Experiment gives Ti (P63/mmc) a mean surface energy of 1.7 J/m². Calculations on the (0001) surface of Ti (P6/mmm) (ending in half a plane of Ti over 2 Ti) with r2SCAN meta-GGA yield a surface energy of 2.48 J/m².
With r²SCAN+rVV10, we obtain for the hexagonal La5Bi3 (10-10) surface (P63/mcm, No. 193) (outermost layer Bi, subsurface La) a surface energy of 0.90 J/m².